First-principles data

Formula & Symmetry & Case & Method & Remark & E_surf [J/m^2] \\
\hline
InZr5(100) slab & #65 & t_film = 6.6 Å & DFT-HSE06 & doubtful: it includes the strain energy of another functional's geometry & 1.6 \\